Computed values

single Sb impurity in porous organosilicate glass (SiCOH) with methyl groups numbering two-thirds of the Si atoms, q = -1, midgap Fermi level, mean over the most stable site in each supercell / DD-PBE0 on r²SCAN geometries (remark: not checked against measurements; the glass is a bond-switching model) / solution energy relative to a free antimony atom: 2.39 eV
scandium trialuminide (Al3Sc) [Pm-3m], Ir at the Sc position, rich limits from the elemental reference phases or the onset of spontaneous vacancy formation, neglecting secondary compound phases / PBEsol on r²SCAN geometries (remark: not checked against measurements) / dissolution energy of Ir from bulk Ir (Al-rich): -0.40 eV / dissolution energy of Ir from bulk Ir (Sc-rich): 1.49 eV
NbC [Fm-3m], interstitial Al / DFT-r2SCAN (remark: not checked against measurements) / dissolution energy of Al, referenced to bulk Al: 6.74 eV
amorphous SiO2 of low density, one CO2 molecule, at one cell's lowest site, centred 3.18 Å from the nearest atom of the undisturbed glass, closest contact O to O 2.97 Å / r²SCAN+rVV10 (remark: not checked against measurements; the glass is a bond-switching model) / incorporation energy E_inc (free-gas reference, negative means bound): -0.48 eV / zero-point energy correction to the solution energy: 0.02 eV